## Al3B2P5 (Imm2)
r2SCAN meta-GGA results
E_form: -0.44 eV/atom

## ZrPdP (P-62m)
DFT (PBEsol) results
E_form: -1.18 eV/atom

## Sr2Se3 (I41md)
HSE06 hybrid DFT results
E_form: -1.69 eV/atom

## CdCl3 (C2)
WC results
remark: doubtful: it includes the strain energy of another functional's geometry
E_form: -0.79 eV/atom

## Ga2AlPSb2 (Imm2)
optB88-vdW results
remark: doubtful: it includes the strain energy of another functional's geometry
E_form: -0.26 eV/atom

## LaIn2Al (P4/mmm)
optB88-vdW results
E_form: -0.42 eV/atom

## LaLu2NO2 (P-3m1)
HSE06 hybrid DFT results
remark: doubtful: it includes the strain energy of another functional's geometry
E_form: -2.60 eV/atom

## Hf2RhZn (P4/mmm)
DFT-LDA results
remark: doubtful: it includes the strain energy of another functional's geometry
E_form: -0.53 eV/atom

## AgCuCo2O4 (P-6m2)
optB88-vdW results
remark: doubtful: it includes the strain energy of another functional's geometry
E_form: -1.06 eV/atom

## W2IrPt (Cmmm)
BEEF-vdW results
remark: doubtful: it includes the strain energy of another functional's geometry
E_form: -0.18 eV/atom

## Li2GeS3 (lithium metathiogermanate) (Imm2)
BLYP results
E_form: -0.97 eV/atom

## In3Al2As4Sb (R3m)
r2SCAN meta-GGA results
E_form: -0.39 eV/atom

## Ag2HgSnS2TeSe (P1)
MACE-MPA-0 (machine-learned potential) results
E_form: -0.22 eV/atom

## HfMoSn (I4/mmm)
DFT (PBEsol) results
E_form: -0.18 eV/atom

## Ca2AuZn3 (R-3m)
TPSS results
E_form: -0.37 eV/atom

## Cs2Na2TiTe4 (C222)
AM05 results
remark: doubtful: it includes the strain energy of another functional's geometry
E_form: -0.90 eV/atom